Calculated properties

Compound	System	Functional	Remark	HOMO level of the slab's upper half relative to vacuum [eV]	Conduction band edge of the slab's upper half on the absolute (vacuum) scale [eV]
a rearranged form of α-cristobalite SiO2(101) with NH2, after adsorbing 0.6 HF per nm²	1.63 nm² cell	HSE06//r2SCAN+rVV10	the surface is metastable, as it has a lower form	-6.58	-0.64
hydroxylated monoclinic ZrO₂(001) surface bearing 7.5 bridging OH/nm², after 7.5 OH/nm² were substituted by Cl	1.07 nm² cell	HSE06//r2SCAN+rVV10	-	-8.35	-3.49
Ge(110) with top-site H termination (one H per top Ge atom) and 6.6 Cl per nm² substituted for H	1.36 nm² cell	HSE06//r2SCAN+rVV10	r2SCAN+rVV10 missed its lab check on level shifts	-6.22	-4.79
silicon (111) surface, initially bare with a (2×2) adatom and rest-atom structure, with 7.8 × 10¹⁴ F atoms/cm² adsorbed	1.53 nm² cell	r2SCAN+rVV10	a rebuilt layer, which a real surface needn't reach; this method missed its lab check on level shifts	-6.29	-5.15